Simulation summary

crystal, space group, functional, shear modulus μ [GPa], Young's modulus [GPa]
monoclinic Mg₄Zn₃O₇, No. 12, r2SCAN meta-GGA, 105, 263
triclinic La₃GdW₆O₂₃F, No. 1, r2SCAN meta-GGA, 26, 67
trigonal Li₁₀Zn₂₁Ga₆TeO₃₈, No. 143, r2SCAN meta-GGA, 42, 112
orthorhombic ZnO₂, No. 58, r2SCAN meta-GGA, 66, 175
trigonal Mg₁₄CdPb, No. 164, r2SCAN meta-GGA, 17, 46
VSiO3, R-3, r2SCAN+U, 141, 351
SnGe3W4O16, R3, r2SCAN meta-GGA, 15, 33
orthorhombic GeSi₁₃C₁₄, No. 25, r2SCAN+rVV10, 200, 463
TlAgMgHgS4, I-4, r2SCAN meta-GGA, 15, 41
tetragonal Nb₄O₅, No. 137, r2SCAN meta-GGA, 127, 325
tetragonal CaBeSi₂S₆, No. 125, r2SCAN+rVV10, 25, 62
orthorhombic NbO(AsO₄), No. 33, r2SCAN meta-GGA, 40, 97
inverse perovskite Ba₃SiO, -, r2SCAN meta-GGA, 22, 56
monoclinic Ru₃BiSb₅, No. 4, r2SCAN+rVV10, 85, 209
cubic Dy₆Ni₁₆Be₇, No. 225, r2SCAN meta-GGA, 59, 151
orthorhombic MoIr, No. 51, r2SCAN meta-GGA, 185, 469